Computed values

hexagonal ordered GaSe$_{0.5}$S$_{0.5}$ [P6$_{3}$mc], -2% uniaxial strain along [1-100] by PBE+D3(BJ) => volume 22.7 A^3/atom
cubic Cl1 Li3 O1 [Pm$\bar{3}$m], +1.5% biaxial strain in the (111) plane by DFT (PBEsol) => lowest optical phonon frequency at Γ (imaginary shown as negative) 134.8 cm^-1, ε$_{∞}$ (isotropic average) 3.224
trigonal Al1 As1 B2 P2 [P3m1], +2.4% uniaxial strain along [0001] by DFT (PBE) => elastic strain energy 7.070 meV per atom, uniaxial stress (tension positive) 6.245 GPa
orthorhombic CoNi$_{2}$Si$_{6}$ (cobalt nickel silicide) [Immm], -1.5% biaxial strain in the (001) plane by PET-OMat-S (machine-learned potential) => volume 12.8 A^3/atom